1. magnesium monoxide (Fm-3m), O PKA, PKA coordinated by 6 Mg, 184-atom supercell, 0 K, recoil direction [0.59 -0.85 -1], 46° from the direction to a bonded neighbor, impact parameter 0.8 Å with the Mg atom 3.5 Å ahead: r²SCAN molecular dynamics (remark: this method missed its lab check in oxides; from the kinematics of one head-on collision with a free atom) E_min of H ions to transfer Ed (any surviving defect) 153 eV, E_min of He ions to transfer Ed (any surviving defect) 53.4 eV, E_min of B ions to transfer Ed (any surviving defect) 35.5 eV, E_min of F ions to transfer Ed (any surviving defect) 34.5 eV, E_min of Ar ions to transfer Ed (any surviving defect) 41.9 eV, E_min of As ions to transfer Ed (any surviving defect) 59.0 eV
2. loss of CO from MoCl₂(CO)₃ to give MoCl₂(CO)₂ in the gas phase: PBE0-D3(BJ)//ωB97X-D3(BJ) (remark: not checked against measurements; a ground state's spin is unsure) bond cleavage energy at 0 K 1.02 eV